Compound  Symmetry  Case  Method  Remark  Result
Pd4AgO8  C2/m  -  r²SCAN  doubtful  formation energy -0.39 eV/atom
barium yttrium fluoride BaYF<sub>5</sub>  C2/c, #15  La-on-Y substitution, 1 in 4  AM05  -  calculated widest gap near the Fermi level 6.772 eV; calculated gap between filled and empty levels 6.772 eV
cesium cadmium iron fluoride Cs<sub>4</sub>CdFeF<sub>8</sub>  Cmmm, #65  -  MS1  doubtful: it includes the strain energy of another functional's geometry  formation energy -2.52 eV/atom
CoNi<sub>5</sub>Cu<sub>4</sub> intermetallic  P4/mmm, #123  (110) facet, 3.5 Å film  r²SCAN  -  work function 4.81 eV